Calculated properties

crystal, system, functional, remark, initial-state O 1s core-level shift (CLS) from the mean O binding energy in the defect-free film [eV], defect-induced initial-state shift in the O 1s binding energy of the same atom [eV]
a-InGaZnO₄ model prepared by cooling at 270 K/ps, "O atom (bonded to 3 In and 1 Zn; 3.39 Å from the defect) at an O vacancy (charge 0; the missing O was bonded to 2 In and 1 Ga; nearest metals In at 1.7 Å, In at 1.8 Å, Ga at 2.4 Å, Ga at 3.5 Å and In at 3.7 Å)", r2SCAN, not checked against measurements; a learned potential made the glass; includes a lasting rearrangement of the glass; with the core hole its sign may differ, 0.23, 0.08